Relaxed structures from a DFT study of the aqueous equilibrium [Ge(H2O)4]²⁺ + C3H2O4²⁻ ⇌ [Ge(C3H2O4)(H2O)] + 3 H2O; ligand, in any protonation state: malonate

They can include metastable forms and fragments. Learned potentials proposed many of the starting structures.

A dissolved species (3 C, 1 Ge, 4 H and 5 O atoms, singlet), relaxed in B3LYP-D4 in a continuum of water:
13
pbc="F F F"
Ge 1.048 0.65 1.711
O 1.124 1.351 -0.075
C 0.282 1.208 -1.075
O 0.408 1.855 -2.107
C -0.827 0.178 -0.941
C -1.522 0.047 0.404
O -0.79 0.122 1.493
O -2.727 -0.166 0.463
H -0.358 -0.804 -1.14
H -1.575 0.346 -1.722
O 1.75 -1.222 0.962
H 2.024 -1.845 1.66
H 1.163 -1.722 0.365

A dissolved species (3 C, 1 Ge, 6 H and 6 O atoms, singlet), relaxed in B3LYP-D4 in a continuum of water:
16
pbc="F F F"
Ge -0.415 1.556 0.355
O 0.335 0.125 1.406
C 0.617 -1.104 1.05
O 0.897 -1.96 1.883
C 0.66 -1.44 -0.432
C -0.385 -0.833 -1.354
O -0.744 0.412 -1.163
O -0.836 -1.489 -2.289
H 1.634 -1.066 -0.796
H 0.659 -2.528 -0.555
O 1.764 1.699 -0.562
O -2.466 0.549 1.106
H 1.77 2.254 -1.361
H 2.375 2.141 0.052
H -3.227 0.911 0.622
H -2.637 0.771 2.037

A dissolved species (3 C, 1 Ge, 6 H and 6 O atoms, singlet), relaxed in B3LYP-D4 in a continuum of water:
16
pbc="F F F"
Ge 1.434 -0.339 -2.177
O -1.746 2.624 0.48
C -0.976 1.926 1.112
O 0.103 2.412 1.729
C -1.118 0.434 1.287
C -0.184 -0.365 0.388
O 0.32 0.274 -0.613
O 0.019 -1.565 0.636
H -2.145 0.141 1.026
H -0.928 0.148 2.331
O 0.011 -1.096 -3.06
O 1.818 -2.148 -1.125
H 2.712 -2.178 -0.74
H -0.654 -1.522 -2.495
H 1.167 -2.122 -0.353
H 0.168 3.374 1.574

A dissolved species (3 C, 1 Ge, 8 H and 7 O atoms, singlet), relaxed in B3LYP-D4 in a continuum of water:
19
pbc="F F F"
Ge -1.26 -1.746 -0.706
O -0.013 -0.186 -0.533
C 0.287 0.467 0.53
O -0.38 0.435 1.586
C 1.546 1.306 0.427
C 1.878 2.248 1.572
O 2.819 3.022 1.501
O 1.123 2.195 2.657
H 2.398 0.613 0.316
H 1.518 1.889 -0.506
O 0.747 -2.557 -1.931
O -1.859 -0.99 -2.282
O -2.767 -0.329 0.496
H -3.4 -0.872 0.994
H -2.413 -1.618 -2.774
H 0.946 -1.979 -2.687
H 0.398 1.512 2.504
H -2.13 0.014 1.162
H 0.562 -3.425 -2.327

A dissolved species with 12 outer waters (3 C, 1 Ge, 28 H and 17 O atoms, singlet), relaxed in B3LYP-D4 in a continuum of water:
49
pbc="F F F"
Ge 0.078 1.078 1.525
O 0.594 2.315 0.106
C 0.024 2.543 -1.05
O 0.475 3.375 -1.835
C -1.186 1.719 -1.442
C -2.188 1.322 -0.376
O -1.751 1.037 0.824
O -3.38 1.226 -0.663
H -0.79 0.766 -1.836
H -1.711 2.217 -2.265
O 0.586 -0.504 0.429
H 0.821 -1.266 1.056
H -0.099 -0.922 -0.263
O 4.336 1.886 -1.414
H 4.765 1.793 -0.55
H 3.918 2.786 -1.396
O -0.972 -1.592 -1.201
H -0.461 -2.329 -1.624
H -1.703 -2.029 -0.684
O -1.711 -2.508 2.812
H -2.185 -1.656 2.983
H -1.994 -3.112 3.515
O 2.319 0.063 -1.801
H 1.822 -0.039 -0.967
H 3.039 0.712 -1.611
O -3.149 -0.179 2.921
H -2.732 0.366 2.217
H -3.21 0.397 3.698
O -2.912 -2.753 0.276
H -2.499 -2.782 1.167
H -3.638 -2.092 0.371
O -4.834 -0.76 0.689
H -4.397 -0.024 0.205
H -4.542 -0.616 1.61
O 2.958 -2.415 -2.651
H 3.632 -2.78 -2.057
H 2.794 -1.491 -2.32
O 3.07 4.315 -1.384
H 2.995 4.477 -0.419
H 2.16 4.02 -1.614
O 2.251 4.316 1.308
H 1.668 3.617 0.944
H 2.829 3.855 1.934
O 0.501 -3.573 -2.365
H 0.581 -4.327 -1.762
H 1.42 -3.21 -2.448
O 0.923 -2.477 2.099
H 0 -2.504 2.456
H 1.488 -2.26 2.856

A dissolved species with 12 outer waters (3 C, 1 Ge, 30 H and 18 O atoms, singlet), relaxed in B3LYP-D4 in a continuum of water:
52
pbc="F F F"
Ge -0.034 -0.035 0.254
O 0.707 -1.171 1.652
C 0.843 -2.469 1.659
O 0.964 -3.091 2.715
C 0.916 -3.194 0.329
C -0.105 -2.829 -0.736
O -0.403 -1.571 -0.906
O -0.591 -3.712 -1.441
H 1.903 -2.943 -0.1
H 0.886 -4.275 0.5
O 1.921 -0.081 -0.616
O -2.135 -0.989 1.3
H 1.872 0.332 -1.535
H 2.543 0.486 -0.063
H -2.871 -0.584 0.787
H -2.169 -0.615 2.213
O 3.466 1.349 0.992
H 3.208 2.299 0.909
H 3.109 1.066 1.866
O -0.556 0.144 -4.401
H -1.297 -0.158 -3.821
H -0.925 0.873 -4.923
O 2.683 3.982 0.728
H 2.709 4.435 1.585
H 1.729 3.937 0.491
O -2.737 -3.511 -3.214
H -1.988 -3.613 -2.582
H -3.482 -3.969 -2.795
O 0.146 -1.574 4.908
H 0.474 -2.114 4.151
H 0.867 -0.949 5.081
O -2.441 -0.826 -2.622
H -1.713 -1.089 -2.014
H -2.752 -1.7 -2.954
O -4.023 -0.01 -0.492
H -4.107 0.955 -0.522
H -3.525 -0.249 -1.311
O 1.7 0.981 -3.021
H 1.563 1.953 -2.908
H 0.888 0.665 -3.486
O -1.964 -0.098 3.907
H -1.689 0.831 3.942
H -1.197 -0.604 4.274
O 1.3 3.685 -2.636
H 0.705 4.038 -3.315
H 0.791 3.738 -1.796
O 2.299 0.408 3.346
H 1.745 1.095 3.747
H 1.666 -0.181 2.884
O 0.06 3.712 -0.152
H -0.345 2.859 0.079
H -0.61 4.381 0.059
